DFT results

We ran DFT-PBEsol on tetragonal Pd6FeCoAg4 intermetallic in I4/mmm (remark: not the ground state) and found that its formation energy referenced to the P4/mmm phases of Pd3FeAg2 and Pd3CoAg2 is -6.036 meV per atom, its VRH Poisson's ratio is 0.348, its longitudinal wave speed c_L in a polycrystal is 4.654 km s⁻¹, its polycrystalline transverse sound velocity is 2.249 km s⁻¹ and its Debye temperature from elastic wave velocities is 307.4 K.